amorphous SiO$_2$ surface bearing 4.1 OH groups per nm², reaction [C5H9O2]* + HfCp(NMe2)3 → NMe2* + [C5H9O2]Hf(C5H5)(NMe2)2 (HfCp(NMe2)3 = (cyclopentadienyl)tris(dimethylamido)hafnium) at a full inhibitor layer of pivalic acid (bound by tBuCOOH + OH* → C5H9O2* + H2O; 2.8 per nm²), 1.45 nm² cell by HSE06-D3(BJ)//r2SCAN+rVV10 (remark: not checked against measurements; a spectator ligand has slipped on or left its metal; one patch of a glass that a learned potential made; the slab has a lower form) -> transition-state energy relative to the separated reactants 1.65 eV, activation barrier from the adsorbed state 2.59 eV